Calculated properties

When a surface Mo atom (bonded to O and 10 Mo, and to S of the adsorbate; 1.1 Å below the adsorbate-free surface's top heavy atom) beside intact adsorbed thiophene on Mo(110) slab with a p(2×1) array of O adatoms in threefold-coordinated hollows (½ monolayer) (coverage 0.89 × 10¹⁴ cm⁻²) is calculated with r2SCAN on r2SCAN+rVV10 geometries, the Bader charge of Mo (ground state) is 0.42 e and the Bader charge of Mo (with the core hole, counting its charge) is -0.01 e.